crystal & system & theory & remark & result \\
\hline
isolated slab with 8 metal-atom layers built from bulk ferroelectric Pca21 Hf0.5Zr0.5O2 in the (011) orientation & polar axis along c, alternating Hf and Zr planes, 4 H2O adsorbed per 37 Å² surface cell on each side & one-shot HSE06 on r²SCAN+rVV10 orbitals and geometries & not checked against measurements; some molecules are loosely bound and turn easily; sensitive to the arrangement of H; the k-mesh can miss a band edge & electron affinity (EA) based on the bulk conduction band edge, on the face with positive polarisation charge -0.13 eV; electron affinity E_vac − EC (bulk EC, surface with negative bound polarization charge) 1.75 eV \\
unsupported 8-cation-layer ZrO2 (101) slab cleaved from the tetragonal P42/nmc phase & hkl for a 3.6 × 3.6 × 5.2 Å cell, adsorbate-free, in-plane cell optimized, areas quoted as cleaved & one-shot HSE06 on r²SCAN+rVV10 orbitals and geometries & not checked against measurements; the k-mesh can miss a band edge & E_vac − E_CBM(bulk) averaged over both faces 2.56 eV \\
unsupported 6-cation-layer HfO2 (001) slab cleaved from the tetragonal P42/nmc phase & indexed with a = 3.6 Å, b = 3.6 Å, c = 5.2 Å, coverage of 2 NH3 per 25 Å² on each surface & one-shot HSE06 on r²SCAN+rVV10 orbitals and geometries & not checked against measurements; the lowest empty level may be a vacuum state; it may have no barrier to the lower form; sensitive to the arrangement of H; only metastable; the k-mesh can miss a band edge & mean electron affinity of the two faces 0.64 eV; theoretical band gap Eg (counting any surface states) 4.45 eV \\